| Crystal | Space group | Method | Splitting of the top two valence bands [eV] |
|---|---|---|---|
| C9H8BrN3O | #2 | r²SCAN+rVV10 | 0.00 |
| ordered Rb0.5K0.5CaSb | #99 | r²SCAN+rVV10 | 0.04 |
| Cu1 Na1 S2 Se1 Zr1 | #63 | r²SCAN | 0.24 |
| C13H19F2NO5 | #2 | r²SCAN+rVV10 | 0.01 |
| RbMgScSe3 | P21/m | r²SCAN+rVV10 | 0.13 |
| Bi4 Th3 | #220 | r²SCAN+rVV10 | 0.00 |
| Ca2 Mg1 O7 Si2 | #14 | r²SCAN | 0.00 |
| Ag1 Lu1 O1 Te1 | #129 | r²SCAN | 0.03 |
| Li3 S3 Sm1 | #148 | r²SCAN | 0.01 |
| Ag2 Ba1 S1 Se3 Ti1 | #1 | r²SCAN+rVV10 | 1.09 |
| ZrNiSn half-Heusler | - | r²SCAN | 0.00 |
| Cu1 In3 Se5 | #1 | r²SCAN+rVV10 | 0.02 |
| As3 Ba3 Sc1 | #14 | r²SCAN+rVV10 | 0.00 |
| ordered In0.5Al0.5Se | #8 | r²SCAN+rVV10 | 0.54 |
| ordered Ba0.5Ca0.5S | #129 | r²SCAN+rVV10 | 0.00 |
| K3 S3 Tl1 | #12 | r²SCAN+rVV10 | 0.00 |
| C4HCl2NO2 | #14 | r²SCAN+rVV10 | 0.03 |
| F6 Ga1 Li1 Ra1 | #149 | r²SCAN | 0.00 |
| C7H12AgN5S3 | #2 | r²SCAN+rVV10 | 0.08 |
| C12H19NO7 | #4 | r²SCAN+rVV10 | 0.00 |
| Cs1 F4 H3 | #167 | r²SCAN | 0.00 |
| NaTlCdCl6 | P-31c | r²SCAN+rVV10 | 0.00 |
| Cu3InTiSe4 | P21/m | r²SCAN | 0.01 |
| Ba6 Se1 Te5 | #12 | r²SCAN+rVV10 | 0.00 |